First-principles data

compound & symmetry & system & method & Zr–O nearest-neighbour bond length for charge 0 [angstrom] & Zr dopant offset from the lattice site at q = 0 [angstrom] & Zr–O nearest-neighbour bond length for charge -4 [angstrom] & Zr dopant offset from the lattice site at q = -4 [angstrom] \\
\hline
polar orthorhombic HfO2 & Pca21 & substitutional Zr on the Hf site & DD-RSH-CAM & 2.03 & 0.01 & 2.08 & 0.47 \\